Calculated properties

Q: What does DFT (PBEsol) give for Cu5S2Cl3 [C2] (wavelength: 555, thickness: 200)?
A: The minimum plasma energy over polarizations is 1.87 eV, the principal plasma energy ratio ħω_p,mid/ħω_p,max is 0.73, the photon-energy span of the optically clear window above the lowest-lying plasmon mode is 0.42 eV, the reflectance at 555 nm is 13 %, the plasmonic quality factor −ε1/ε2 at 555 nm is 0.00 and the lightness index L* is 40.

Task: estimate the DFT (r2SCAN) result for CaLaCu2O4 [I4/mmm].
Answer: minimum plasma energy over polarizations 1.30 eV, principal plasma energy ratio ħω_p,mid/ħω_p,max 1, solar absorptivity of a planar surface 61 %, luminous transmittance in daylight (10 nm film) 82 %, plasmonic quality factor −ε1/ε2 at 633 nm 0.00 and reflectance at 633 nm 8 %

Q: What does DFT (r2SCAN) give for ZnSc8Hf6N15 [R-3m]?
A: The minimum plasma energy over polarizations is 3.09 eV, the principal plasma energy ratio ħω_p,mid/ħω_p,max is 1, the solar absorptivity of a planar surface is 40 %, the luminous transmittance in daylight (10 nm film) is 94 %, the plasmonic quality factor −ε1/ε2 at 633 nm is 1.66 and the reflectance at 633 nm is 57 %.

Q: What does DFT (r2SCAN) give for ZnSn3O6 [Ia-3]?
A: The minimum plasma energy over polarizations is 2.19 eV, the principal plasma energy ratio ħω_p,mid/ħω_p,max is 1, the solar absorptivity of a planar surface is 65 %, the luminous transmittance in daylight (10 nm film) is 81 %, the plasmonic quality factor −ε1/ε2 at 633 nm is 0.00 and the reflectance at 633 nm is 6 %.

Q: What does DFT (r2SCAN) give for Ba2SnSbO6 [Fm-3m]?
A: The minimum plasma energy over polarizations is 3.66 eV, the principal plasma energy ratio ħω_p,mid/ħω_p,max is 1, the solar absorptivity of a planar surface is 59 %, the luminous transmittance in daylight (200 nm film) is 41 %, the plasmonic quality factor −ε1/ε2 at 555 nm is 0.00 and the reflectance at 555 nm is 1 %.

Task: estimate the r²SCAN+rVV10 result for YTe3 [Cmcm] (wavelength: 633, thickness: 10).
Answer: minimum plasma energy over polarizations 0.62 eV, principal plasma energy ratio ħω_p,mid/ħω_p,max 0.96, reflectance at 633 nm 64 %, plasmonic quality factor −ε1/ε2 at 633 nm 1.09, lightness index L* 73 and a* (+ red, − green) 17

Q: What does DFT (r2SCAN) give for ScZr3Ru4 [Im-3m] (wavelength: 1550, thickness: 10)?
A: The minimum plasma energy over polarizations is 5.26 eV, the principal plasma energy ratio ħω_p,mid/ħω_p,max is 1, the reflectance at 1550 nm is 74 %, the plasmonic quality factor −ε1/ε2 at 1550 nm is 0.95, the lightness index L* is 76 and the a* (+ red, − green) is 2.

Q: What does DFT (r2SCAN) give for SrCaNi2H6 [P4/mmm]?
A: The minimum plasma energy over polarizations is 4.88 eV, the principal plasma energy ratio ħω_p,mid/ħω_p,max is 1, the solar absorptivity of a planar surface is 42 %, the luminous transmittance in daylight (200 nm film) is 4 %, the plasmonic quality factor −ε1/ε2 at 555 nm is 0.00 and the reflectance at 555 nm is 14 %.